Calculated properties

GaLiNa$_{2}$I$_{4}$ (I4/mmm) by hybrid DFT (HSE06) → computed electronic band gap 2.6 eV
PdKRbBr$_{3}$Cl (Pm) by DFT (PBEsol) → computed electronic band gap 1.3 eV
Li$_{6}$KAsO$_{6}$ (R$\bar{3}$m) by MN15-L → computed electronic band gap 4.3 eV
In<sub>3</sub>GaAlP<sub>5</sub> (Cm) by DFT (LDA) → computed electronic band gap 1.1 eV